DFT results

formula; symmetry; case; functional; remark; result
the gas-phase ligand exchange MoOCl3 + AlI3 → MoOCl2I + AlClI2; -; -; collision theory for hard spheres 5 Å across; "not checked against measurements; no saddle was found, and the real rate may be far lower"; "log10 of an upper limit on the rate constant (cm³ molecule⁻¹ s⁻¹) at 100 °C in the high-pressure limit -9.7; log10 of an upper limit on the rate constant (cm³ molecule⁻¹ s⁻¹) at 200 °C in the high-pressure limit -9.7; log10 of an upper limit on the rate constant (cm³ molecule⁻¹ s⁻¹) at 300 °C in the high-pressure limit -9.6; log10 of an upper limit on the rate constant (cm³ molecule⁻¹ s⁻¹) at 400 °C in the high-pressure limit -9.6"
cubic aluminum arsenide; F-43m; shifted antiphase boundary (APB) on the (110) plane, after sliding sideways from the ideal structure; PBEsol on r2SCAN geometries; not checked against measurements; fault energy per unit area 585 mJ/m²
gaseous ZrOI; -; name: iodooxozirconium; binary-encounter-Bethe (BEB) theory on Hartree-Fock orbitals with an ωB97M-V threshold; "not checked against measurements; Hartree-Fock's electronic state may differ from DFT's"; "kiz (Maxwellian, Te = 2 eV) 9.4e-16 m³/s; kiz (Maxwellian, Te = 3 eV) 5.5e-15 m³/s; kiz (Maxwellian, Te = 5 eV) 2.7e-14 m³/s; kiz (Maxwellian, Te = 10 eV) 1.1e-13 m³/s"
the aqueous cleavage of the Si-H bond of Si-H on the dimer of a nine-atom cage cut from Si(100) and capped with H (a cluster model of silicon) by OH⁻; -; 3 further explicit waters, etchant at 1 mol/L, associative path; ωB97M-V/SMD//B3LYP-D4; this method missed its lab check; E_elec(PC) rel. to isolated reactants -89.3 kJ/mol
(0001) surface of graphite; -; one impact of a neutral 48 eV Ar atom, incident along the normal, on a line that passes 0.70 Å from C at the top and 0.72 Å from C at the top, slab at 0 K, at the moment of the greatest force on the projectile; RPBE on r2SCAN geometries; "not checked against measurements; one trajectory, not a mean"; potential energy U, with U = 0 for the slab at rest and the projectile infinitely far away 21.37 eV
gas-phase reaction HfI(OMe)3 → Hf(OMe)3 + I; -; -; PBE0-D3(BJ); -; "initial-state Hf-I bond length for the ligand that is lost 2.751 angstrom; summed Wiberg-Mayer bond order to the departing ligand 0.92; relaxed force constant of the dissociating bond 143 N/m; Bader charge of the leaving ligand in the reactant -0.65 e; electronic dissociation energy to unrelaxed fragments 422 kJ/mol"
gaseous AlH2(nPr); -; name: dihydrido(propyl)aluminium; ωB97M-V//ωB97X-D3(BJ); -; "Al 3p character of the added electron's orbital in the geometry-optimised anion 74 %; Al 3s character of the added electron's orbital in the geometry-optimised anion 11 %; H 1s character of the added electron's orbital in the geometry-optimised anion 6 %; fraction of the relaxed anion's excess-electron orbital outside the occupied free-atom shells 6 %; root-mean-square radius of the excess electron's orbital at the optimized anion geometry 2.3 angstrom"
cubic cobalt monosilicide; P213; point defect Va_Co; r2SCAN; this method missed its lab check on diffusion in compounds; effective energy of formation of the defect at 300 °C, stoichiometric crystal 1.10 eV
gas-phase reaction SiCl3(CH2CH2CH3) + Si(OCH3)(OSiH3)3 → Si(OSiH3)3(OSiCl2(CH2CH2CH3)) + CH3Cl; -; "second reactant: a molecular model of a methoxy group; surface modeled: silica"; r2SCAN-D4//ωB97X-D3(BJ); not checked against measurements; Δ‡H at 298 K (singlet PES, referenced to separated reactants) 210.7 kJ/mol
Cu; Fm-3m; adsorbed atomic S on the (111) surface, unreconstructed, with the A step (close-packed, with a square microfacet), on the vicinal (557) surface with terraces 12.4 Å wide, one S per 7.6 Å of step; r2SCAN+rVV10 on rescaled PBEsol geometries; not checked against measurements; "energy gain on moving from the preferred terrace site to the preferred step site (positive if more stable at the step) 0.49 eV; change in step formation energy per unit length when S moves from a terrace site to a step site -64 meV/Å; log₁₀ of the step/terrace Boltzmann population ratio per site at 25 °C (lowest-energy site of each, dilute limit) 8.2; log₁₀ of the step/terrace Boltzmann population ratio per site at 200 °C (lowest-energy site of each, dilute limit) 5.2; log₁₀ of the step/terrace Boltzmann population ratio per site at 400 °C (lowest-energy site of each, dilute limit) 3.6"
chlorinated α-Al2O3(0001), with 5.1 terminal Cl and 5.1 bridging OH per nm²; -; etch step *AlCl + *OH + HCl(g) → *AlCl-Cl + H2O(g) (HCl turning OH into H2O), 1.37 nm² cell; r2SCAN+rVV10; "not checked against measurements; the product is barely a minimum"; reaction energy with products still adsorbed, relative to the separated reactants 1.18 eV
gaseous CuCl(NH2); -; name: amidochlorocopper; ωB97M-V//ωB97X-D3(BJ); -; "N 2p character of the added electron's orbital in the geometry-optimised anion 44 %; Cu 3d character of the added electron's orbital in the geometry-optimised anion 43 %; Cu 4s character of the added electron's orbital in the geometry-optimised anion 5 %; Cl 3p character of the added electron's orbital in the geometry-optimised anion 4 %; root-mean-square radius of the excess electron's orbital at the optimized anion geometry 1.6 angstrom"
gas-phase reaction BCpMe2 → BMe2 + Cp; -; -; a collision-limit estimate on ωB97M-V//PBE0-D3(BJ); not checked against measurements; "log10 of an upper bound on the high-pressure rate constant in s⁻¹ at 200 °C -20.1; log10 of an upper bound on the high-pressure rate constant in s⁻¹ at 300 °C -13.1; log10 of an upper bound on the high-pressure rate constant in s⁻¹ at 400 °C -8.2"
silicon-I; -; point defect Cu_Si, charge -2, spin 1/2, about Cs symmetry, nucleus: Si with 1 Cu at 2.31 Å and 3 Si at 2.34 to 2.37 Å, with the most spin; PBEsol on HSE06 geometries; the isotropic part lacks core polarization; "A_iso(²⁹Si) -171 MHz; silicon-29 dipolar hyperfine coupling constant (A∥ − A_iso)/2 -20.3 MHz"
x = 1.75 composition of a-SiOₓ modeled by Si40O70; -; reaction Si-O + HF → Si-F + H-O of one molecule with one Si-O bond, lowest found in a search over such bonds; r2SCAN+rVV10; "this method missed its lab check on reaction energies; the glass is a bond-switching model"; E(product) − E(empty glass) − E(free molecule) -1.02 eV
reaction Ti(CH3CH(CH3)O)4* → Ti(CH3CH(CH3)O)3(CH3C(CH3)O)* + H* on Al-terminated γ-TiAl(110); -; -; RPBE//rev-vdW-DF2; this method puts whole depositions too far uphill; ΔE of reaction with adsorbates at infinite separation 0.48 eV
bare W(110) slab; -; "surface W atom (bonded to H and 10 W, and to Si of the adsorbate; 0.1 Å above the adsorbate-free surface's top heavy atom; one of 6 alike) beside reacted trisilylamine (split into H8NSi3 (on W) and H (on W)), coverage 0.88 per nm²"; RPBE ΔSCF on r2SCAN+rVV10 geometries; "its lab check passed, but had no case like this; other products may be lower"; "W 4f7/2 core-level binding energy (CLBE, Fermi-level reference, aligned to one measured peak) 31.11 eV; ΔBE(W 4f7/2) vs. the substrate peak -0.28 eV"
the reaction Mo(CH2CHCH2)(CO)2* → Mo(CO)2* + CH2CHCH2* on Mo(321); -; -; optB88-vdW//rev-vdW-DF2; this method puts whole depositions too far uphill; ΔE of reaction with adsorbates at infinite separation -0.18 eV
bare Ir(111) slab; -; Ru atom (bonded to 6 C, and to 3 Ir of the surface) of intact adsorbed RuCp2, coverage 0.98 per nm²; RPBE ΔSCF on r2SCAN+rVV10 geometries; "not checked against measurements; partly dissociated, with a bond stretched by over 18%; at best metastable, as a reacted form is lower; less sure for a transition metal in a compound"; core-level Ru 3d5/2 binding-energy shift (relative to Ru bonded to 10 C in gaseous RuCp2, after adding the adsorbate-free surface's work function) -0.52 eV
pyridine adsorbed on fluorinated bixbyite Y2O3(111), with 3.1 bridging F per nm²; -; coverage 0.52 per nm², intact; r2SCAN+rVV10; -; "Bader charge on the adsorbate (net, positive for electron loss) 0.01 e; adsorption-induced vacuum level shift -0.32 eV"
CH3N(CH2)CH2CH(CH3)O on Ni-terminated δ-Ni2Si(100), axes b < a < c; -; -; rev-vdW-DF2; this method missed its lab check; formation energy ΔEf with respect to gaseous CH4, NH3, H2O and H2 3.29 eV
O2 as a molecular interstitial in an amorphous oxide with cation composition In:Zn = 1:2; -; at a site beside a void where it rests at charge 0 as a triplet O2 molecule, with O bonded to no metal, and O bonded to Zn at 2.34 Å, Zn at 2.44 Å, Fermi level at the conduction band minimum, against O2 gas; HISS; "a learned potential made the glass; not checked against measurements, and a related check on crystals missed; without dispersion; one site in one model; includes a lasting rearrangement of the glass"; E^f (q = 0) 1.44 eV
decomposition of adsorbed Ta((CH3)3CNH)(NH3) to adsorbed Ta(NH3) and (CH3)3CNH on the nitrogen-terminated (10-11) surface of ε-TaN; -; -; harmonic transition-state theory on r2SCAN+rVV10//rev-vdW-DF2; the same calculation in rev-vdW-DF2 missed its lab check on barriers; "log10 of the forward rate constant in s⁻¹ at 200 °C 2.7; log10 of the forward rate constant in s⁻¹ at 300 °C 4.5; log10 of the forward rate constant in s⁻¹ at 400 °C 5.8; lg(k_rev/s⁻¹) at 300 °C, site-normalised, unit coverages 4.9"
fragmentation of a free BeCl molecule into Be⁺ + Cl⁻ by inelastic electron scattering; -; -; CCSD(T)//ωB97X-D3(BJ); not checked against measurements; thermochemical threshold Eth(0 K) 9.61 eV
methylated amorphous SiO2 (a model of SiOCH), with 2.8 Si-CH3 and 1.4 OH per nm²; -; "reaction C2H3O2* + NH3 → AcOH + NH2* at a full inhibitor layer of acetic acid (bound by AcOH + OH* → C2H3O2* + H2O; 0.7 per nm²), 1.45 nm² cell, gas at 10 Pa"; transition-state theory on optB88-vdW//r2SCAN+rVV10; "r2SCAN+rVV10 missed its lab check on layers' densities and losses; one patch of a glass that a learned potential made; the slab may have a lower form"; "log10 of the net turnover frequency in s⁻¹ at 150 °C, neglecting competing reactions -3.0; log10 of the net turnover frequency in s⁻¹ at 250 °C, neglecting competing reactions -2.4; log10 of the net turnover frequency in s⁻¹ at 350 °C, neglecting competing reactions -1.9; log10 of the net turnover frequency in s⁻¹ at 450 °C, neglecting competing reactions -1.6"
gas-phase reaction PH3 → PH2 + H; -; -; PBE0-D3(BJ); -; "ΔHr(T = 298 K) 332.5 kJ/mol; entropy of reaction at 298 K and 1 bar 117 J/(mol K)"
hexagonal GeRuSc; P-62m; r2SCAN structure; HSE06 + Boltzmann transport with a constant mean free path; "the same calculation in r2SCAN missed its lab check; the mean Hall coefficient's sign depends on the scattering that is assumed; so anisotropic that a polycrystal's value can lie far from the mean; numerically unsure, as it hardly conducts in one direction"; "ordinary low-field Hall coefficient RH for B ∥ a at 295 K (negative for electrons) -25.3 ×10⁻¹⁰ m³/C; RH (ordinary, B → 0, B ∥ c, T = 295 K, negative if electron-like) -55.4 ×10⁻¹⁰ m³/C; ordinary Hall effect (OHE) coefficient averaged over orientations at 295 K (weak field, negative for electrons) -35.3 ×10⁻¹⁰ m³/C"
orthorhombic vanadium pentafluoride; Pnma; -; RPBE//rev-vdW-DF2; "not checked against measurements; has imaginary modes"; "Gibbs free energy of formation at 200 °C from solid V and F2 gas at 1 bar (harmonic approximation) -2.300 eV per atom; Gibbs free energy of formation at 300 °C from solid V and F2 gas at 1 bar (harmonic approximation) -2.236 eV per atom; Gibbs free energy of formation at 400 °C from solid V and F2 gas at 1 bar (harmonic approximation) -2.173 eV per atom"
tetragonal ZrO2 (P42/nmc); -; stress-free; LDA; the same calculation in r2SCAN+rVV10 missed its lab check; "one third of the trace of the static dielectric tensor at fixed strain 40.2; lowest principal clamped static permittivity ε^S 20.1; intermediate principal static dielectric constant at constant strain 49.8; largest principal static dielectric constant at fixed strain 50.6"
scission of surface-bound Al(CH3)3Cl into surface-bound Al(CH3)2Cl and CH3 on the Al/Co termination of CoAl(110); -; -; harmonic transition-state theory on RPBE//rev-vdW-DF2; "no saddle, as the path falls straight to the products; further bonds break past the saddle"; "log10 of the forward rate constant in s⁻¹ at 200 °C 3.7; log10 of the forward rate constant in s⁻¹ at 300 °C 4.8; log10 of the forward rate constant in s⁻¹ at 400 °C 5.6; lg(k_rev/s⁻¹) at 300 °C, site-normalised, unit coverages -1.7"
heavily doped SiGe (F-43m) with 3.12% substitution of Ge by Bi ([Bi] = 7.3×10²⁰ cm⁻³); -; ordered alloy, periodic array of neutral dopants, at the undoped r2SCAN lattice, no spin-orbit coupling; TASK on r2SCAN geometries; not checked against measurements; "E(lowest split CBM level, doped) − E_CBM(undoped) -0.119 eV; spectral weight of the lowest CBM-derived level 84 %; doping-induced shift of the second-lowest level of the split conduction band edge 0.042 eV; fraction of conduction-band-edge spectral weight in the second lowest of the split levels 8 %"
the gas-phase reaction GaMe2(NiPr2) → GaMe2(NHiPr) + propene; -; -; ωB97M(2)//PBE0-D3(BJ); not checked against measurements; ΔH‡_298K for a single step 277.0 kJ/mol